Within ωB97M-V//PBE0-D3(BJ), the gas-phase reaction Ta(NtBu)H(NMe2)2 → Ta(NtBu)(NMe2) + HNMe2 (remark: not checked against measurements; the saddle lies below the separated products) is found to have an activation enthalpy at 298 K (one step) of 248.4 kJ/mol, a Gibbs energy of activation at 298 K and 1 bar (one step) of 249 kJ/mol, a Gibbs energy of activation at 500 K and 1 bar (one step) of 251 kJ/mol and a Gibbs energy of activation at 700 K and 1 bar (one step) of 253 kJ/mol. The (112) surface plane of titanium mononitride in Fm-3m (unreconstructed, vicinal to N-terminated (111), most stable step-edge termination (PBEsol, mid-range chemical potentials), lowest-coordinated atom 3-fold N, deficit of 0.33 N atoms per period relative to bulk plus terraces) was studied in DFT (PBEsol) (remark: not checked against measurements), where its work function equals 5.33 eV. Experimentally, TiN (Fm-3m) has a work function of 4.7 eV. The reaction Ru(dmbd)(CO)3 → Ru(dmbd)(CO)2* + CO (Ru(dmbd)(CO)3 = tricarbonyl(2,3-dimethylbutadiene)ruthenium) at a full inhibitor layer of trimethoxy(propyl)silane (bound by Si(nPr)(OMe)3 + H* → SiC5H13O2* + CH4O; 2.8 per nm²), less one molecule per cell, on amorphous SiO2 film surface with an areal OH density of 4.1/nm² (surface cell area 1.45 nm², p = 10 Pa) was studied in transition-state theory on r²SCAN+rVV10 (remark: not checked against measurements; a spectator ligand has slipped on or left its metal; from a constrained structure, not a true saddle; one patch of a glass that a learned potential made; the products lie above the transition state; the separated products may be too high; the slab has a lower form; with estimated vibrations), where its log10 of the net rate per site in s⁻¹, ignoring competing reactions (150 °C) equals -23.7, its log10 of the net rate per site in s⁻¹, ignoring competing reactions (250 °C) equals -19.4 and its log10 of the net rate per site in s⁻¹, ignoring competing reactions (350 °C) equals -16.4. An In atom (bonded to 6 O at 2.14 to 2.40 Å) in amorphous InGaO_x (In/Ga = 3/1) (non-defective cell, melt-quench realization 4) was studied in r2SCAN meta-GGA (remark: such values missed their lab check, which had only other elements; a learned potential made the glass), where its quadrupole coupling C_Q of ¹¹⁵In equals 119 MHz and its field-gradient asymmetry η equals 0.44.